Compound & Symmetry & System & Theory & Remark & Result \\
\hline
BaNbS3 & P63/mmc & Bi substituting for Nb, 1 in 6 & PBEsol & doubtful: the average over energy may be far from the value at the Fermi level itself, and can even change the other way & density of electronic states g(E) within roughly 0.4 eV on either side of the Fermi level 0.163 states/eV per atom \\
MoTiWS$_6$ & P3m1, trigonal & - & rev-vdW-DF2 & - & density of electronic states g(E) within roughly 0.4 eV on either side of the Fermi level 0.198 states/eV per atom; Voigt–Reuss–Hill shear modulus 37.24 GPa; Young's modulus (Voigt–Reuss–Hill average) 92.54 GPa; elastic tensor component C$_{11}$ 212.8 GPa; elastic tensor component C$_{12}$ 63.23 GPa; elastic tensor component C$_{13}$ 15.01 GPa \\
AlGaCr$_4$C$_2$ & P-6m2, hexagonal & carbon-site phosphorus, 25% P-doped & WC & - & density of electronic states g(E) within roughly 0.4 eV on either side of the Fermi level 0.877 states/eV per atom; spin polarization near the Fermi level -0.28 %; total spin moment per cell 2.447 μ_B; largest on-site spin moment 1.174 μ_B \\
Be4CuAl & Cm & neutral Be vacancy (12-fold site), under -4.5% of biaxial strain in the (110) plane, 36-atom cell & PBE & - & density of electronic states g(E) within roughly 0.4 eV on either side of the Fermi level 0.186 states/eV per atom \\
Li2Mg & Cmcm & Cd substituting for Mg, 1 in 12 & PBE+D3(BJ) & - & density of electronic states g(E) within roughly 0.4 eV on either side of the Fermi level 0.477 states/eV per atom \\
ZrNbF6 & Fm-3m & - & PBE & doubtful & density of electronic states g(E) within roughly 0.4 eV on either side of the Fermi level 0.834 states/eV per atom \\
PdSe$_2$ & Pa-3, cubic & selenium-site iodine, 1 of 16 replaced & r²SCAN & - & density of electronic states g(E) within roughly 0.4 eV on either side of the Fermi level 0.556 states/eV per atom \\
NbZr$_3$Hf$_2$N$_6$ & P2/m, monoclinic & nitrogen-site oxygen (next to 1 Hf, 1 Nb and 4 Zr), 1 of 12 replaced & PBEsol & - & density of electronic states g(E) within roughly 0.4 eV on either side of the Fermi level 0.327 states/eV per atom \\